Computed values

trigonal GeSi₅C₅Sn in P3m1, no. 156
functional: PBEsol
heat of formation: 0.19 eV/atom

YRu2GeSi in I4mm, +1% biaxial strain in the (001) plane
functional: WC
remark: doubtful: the average over energy may be far from the value at the Fermi level itself, and can even change the other way
electronic DOS in a window of about ±0.2 eV centered on the Fermi energy: 0.486 states/eV per atom

cubic MnRu₂Bi in Fm3̄m, no. 225, cell parameters taken from MnRu₂Sb
functional: r2SCAN+rVV10
calculated band gap: 0.00 eV

tetragonal BaAg₂Te₂ in I4/mmm, no. 139
functional: r²SCAN
remark: without LO-TO splitting
top zone-centre optical mode: 127 1/cm

hexagonal Y₂Ni₂Te in P6̄m2, no. 187
functional: SevenNet-0 (machine-learned potential)
elastic stiffness coefficient c44: 31.28 GPa
isotropic Poisson ratio (VRH): 0.329
polycrystalline longitudinal elastic wave velocity v_l: 3.994 km/s
polycrystalline transverse sound velocity: 2.017 km/s
Debye temperature derived from elastic moduli: 238.8 K

Sn3SiO8 in C2/m
functional: PBEsol
min. optical phonon freq. at Γ (imag. as negative): 116.0 1/cm
mean phonon thermal conductivity κ_ph at a temperature of 300 K: 18.25 W/m-K
average lattice thermal conductivity of the isotopically pure crystal at room temperature: 18.78 W/m-K

hexagonal LiBaAs in P6̄m2, no. 187
functional: LDA
heat of formation: -0.98 eV/atom

triclinic Mg₂Cd₂Se₃S in P1, no. 1
functional: RS-DDH
calculated band gap: 2.46 eV

anti-B-sesquioxide-type Mg₃N₂
functional: r²SCAN
mean distance between the Mg site and its first-shell neighbors: 2.209 Å

rhombohedral Sc₂SnSe in R3̄m, no. 166
functional: PBEsol
bulk modulus K: 78 GPa

orthorhombic TaMoRuPt in Ama2, no. 40
functional: SevenNet-0 (machine-learned potential)
remark: doubtful: the cell is unstable against strain in DFT
Hill-averaged shear modulus G_H: 44.00 GPa
Hill-averaged Young's modulus: 124.8 GPa
isotropic Poisson ratio (VRH): 0.418
polycrystalline longitudinal elastic wave velocity v_l: 4.578 km/s
polycrystalline transverse sound velocity: 1.718 km/s
Debye temperature derived from elastic moduli: 230.5 K

hexagonal Sr₂NiCuP₂ in P6̄m2, no. 187
functional: r²SCAN
lattice constant a: 3.991 Å
c lattice constant: 8.810 Å
D_calc: 4.912 g cm⁻³
average nearest-neighbor distance: 2.592 Å

rhombohedral Cd₃ZnTe₄ in R3m, no. 160
functional: BLYP
remark: doubtful: it includes the strain energy of another functional's geometry
heat of formation: -0.50 eV/atom

cubic Mg₃AsCl₃ in Pm3̄m, no. 221
functional: N12
ε_s: 18.5

tetragonal Ti₃In in P4/mmm, no. 123
functional: vdW-DF3-opt1
electronic DOS in a window of about ±0.2 eV centered on the Fermi energy: 1.695 states/eV per atom
mean Fermi speed: 1.927 10⁵ m/s

tetragonal BeCu₂SnTe₄ in I4̄2m, no. 121
functional: MS1
V/N: 26.6 Å³/atom

SrCoZn6 in P4/mmm
functional: PET-OMat-S (machine-learned potential)
bulk modulus K: 58 GPa

YPb2 in Cmcm, +1.5% biaxial strain in the (100) plane
functional: HSE06
remark: doubtful
electronic DOS in a window of about ±0.2 eV centered on the Fermi energy: 0.447 states/eV per atom

CuGe4S2Se3 in R3m
functional: PET-OMAD-S (machine-learned potential)
V/N: 19.3 Å³/atom

rhombohedral Rh₂PtCoAl₄ in R3̄m, no. 166
functional: PBEsol
heat of formation: -0.90 eV/atom

monoclinic Y₂AlInO₆ in Cm, no. 8, biaxially strained by -2% in the (100) plane
functional: N12-SX
calculated band gap: 4.74 eV

trigonal Mo₃IrRhAl₃ in P3m1, no. 156
functional: HSE06
calculated band gap: 0.00 eV

tetragonal Cd₃Mg₂SeTe₄ in I4̄m2, no. 119
functional: PBEsol
elastic stiffness coefficient c13: 35.40 GPa
elastic stiffness coefficient c33: 46.76 GPa
elastic stiffness coefficient c44: 19.27 GPa
isotropic Poisson ratio (VRH): 0.350
polycrystalline longitudinal elastic wave velocity v_l: 3.429 km/s
polycrystalline transverse sound velocity: 1.646 km/s

monoclinic ZnC₄H₄Se₄ in C2, no. 5
functional: HSE06
calculated band gap: 2.62 eV